m-ZrO₂ (001) slab in vacuum (P21/c, 6 cation layers), dopants in the second cation layer: 1 La for Zr and 1 interstitial H in a bare 2×1 cell of 54 Å² by LDA on r²SCAN+rVV10 geometries (remark: the same calculation in r2SCAN+rVV10 missed its lab check) → segregation energy from the film's middle (negative if favorable) -0.881 eV per La